DFT results

r2SCAN predicts that cubic AlIn3P4 in P-43m has a cell length a of 5.794 Å, a calculated density of 4.229 g/cm³, a mean distance to the closest neighbouring atom of 2.452 Å, a min. In–1NN distance of 2.549 Å and a maximum distance from In to its first-shell neighbors of 2.549 Å.
r2SCAN gives Rb2CdZnAs2 in P-6m2 a mean atomic volume of 30.6 Å^3/atom.